DFT results

r2SCAN run on Al6AuCuLa6Si4 in P-62m, +1.5% biaxial strain in the (0001) plane finished: volume = 22.8 Å³ per atom
EAM (force field) run on Ag5Pd in Cmmm finished: volume = 16.6 Å³ per atom
PBEsol run on C2SiTi in P63mc, -0.75% uniaxial strain along [11-20] finished: volume = 11.6 Å³ per atom
r2SCAN run on C3Ge4Si5 in Pm, at 4 GPa finished: volume = 15.5 Å³ per atom
MACE-MPA-0 (machine-learned potential) run on AuCuPd4Sn4 in Pm finished: volume = 19.5 Å³ per atom
MACE-MPA-0 (machine-learned potential) run on LuMg2O6Ta in R3 finished: volume = 11.8 Å³ per atom
vdW-DF-C09 run on HgCd4Se2Te3 in R3m finished: volume = 32.2 Å³ per atom
BEEF-vdW run on AgLi8 in I4/mmm finished: volume = 18.3 Å³ per atom
PET-OMAD-S (machine-learned potential) run on La3In3ZrTe8 in R-3m finished: volume = 35.4 Å³ per atom
PBEsol run on AlBCu4Ga2S8 in C2, -0.5% biaxial strain in the (001) plane finished: volume = 16.9 Å³ per atom
OFR2 run on CaIn2Ir in Cmcm finished: volume = 21.9 Å³ per atom
vdW-DF2 run on 1T-hafnium(IV) selenide finished: volume = 28.1 Å³ per atom
PET-OMAD-S (machine-learned potential) run on SSe4Y5 in I4/mmm finished: volume = 22.5 Å³ per atom
HSE06 run on Pt5AgSe in P4/mmm finished: volume = 16.3 Å³ per atom
PBEsol run on Ir4MnMo3 in Cmmm finished: volume = 14.1 Å³ per atom
r2SCAN run on GeSi5Ti3 in C2, -2.25% uniaxial strain along [100] finished: volume = 14.0 Å³ per atom